Computed values

We ran MACE-MPA-0 (machine-learned potential) on La1 Li1 Pb1 Se1 Te2 (space group Cmcm) (remark: without LO-TO splitting) and found that its highest zone-center phonon frequency is 325 cm⁻¹.
When Be2 Hf1 (space group P6/mmm) is calculated with HISS (remark: without LO-TO splitting), the highest zone-center phonon frequency is 631 cm⁻¹.
When Ru4NiPt3P4 (space group P-43m) is calculated with DFT (PBEsol) (remark: without LO-TO splitting), the highest zone-center phonon frequency is 435 cm⁻¹.
We ran r2SCAN+rVV10 on SnFBr (space group C2/m) (at 6 GPa) (remark: without LO-TO splitting) and found that its highest zone-center phonon frequency is 282 cm⁻¹.
When Br1 Ca3 Cl2 Sb1 (space group P4/mmm) is calculated with r2SCAN+D4 (remark: without LO-TO splitting), the highest zone-center phonon frequency is 269 cm⁻¹.
When S4 Sc4 Se1 Te1 (space group Imm2) is calculated with DFT (PBEsol) (remark: without LO-TO splitting), the highest zone-center phonon frequency is 371 cm⁻¹.
When RbO2Cl (space group Cmcm) (on the lattice of CsO2Cl) is calculated with DFT (PBEsol) (remark: without LO-TO splitting), the highest zone-center phonon frequency is 817 cm⁻¹.
We ran DFT (PBEsol) on Nb1 W1 (space group P4/nmm) (remark: without LO-TO splitting) and found that its highest zone-center phonon frequency is 258 cm⁻¹.